crystal  space group  system  theory  theoretical widest gap near the Fermi level [eV]  theoretical gap between filled and empty levels [eV]
CsLiTlBi  R3m  neutral Li vacancy, 32-atom cell  vdW-DF  0.404  0.000
monoclinic Cd<sub>2</sub>OS  Cm, No. 8  substitutional Se impurity at the S site (site 1 of 2), x_Se = 12.5%  r²SCAN0  1.995  1.995
phenacite-type Ge<sub>3</sub>N<sub>4</sub>  -  substitutional Pt impurity at the Ge site, 1/12 substitution  LDA  0.340  0.340
triclinic In<sub>2</sub>Al<sub>4</sub>AsSb<sub>5</sub>  P1, No. 1  neutral Al vacancy (site 3 of 4), supercell of 24 atoms  HSE06  0.461  0.000